DFT results

GFN1-xTB (tight binding) predicts that GeSi7C8 (P3m1) (+0.75% uniaxial strain along [0001]) has a volume of 11.5 Å³/atom.
r²SCAN predicts that InLa (Pm-3m) (in the unit cell of ThLa) has a density of states within about 0.2 eV of the Fermi level of 0.554 states/eV per atom, a mean Fermi velocity of 4.283 10⁵ m/s, a shear modulus (Hill average) of 17.37 GPa, a Young's modulus (Hill average) of 44.35 GPa, an elastic constant C11 of 44.39 GPa and an elastic constant C12 of 27.45 GPa.